First-principles data

Within ωB97X-D3(BJ), gaseous GaH2(hmds)⁺ (doublet, cation of: (bis(trimethylsilyl)amido)dihydridogallium) is found to have a Hirshfeld charge on Ga of 0.51 e, a partial charge (Hirshfeld) per terminal H on the central Ga of -0.07 e, a Hirshfeld fragment charge, hmds of 0.64 e, a Hirshfeld spin population ρ_spin(Ga) of 0.03, an unpaired spin population on each terminal H of the central Ga from Hirshfeld analysis of 0.02 and a Hirshfeld spin population on the bis(trimethylsilyl)amido ligand of 0.93.